Calculated properties

At the HSE06 level, Nb3Mo2Al in P4/mmm shows a mean atomic volume of 16.6 Å3/atom.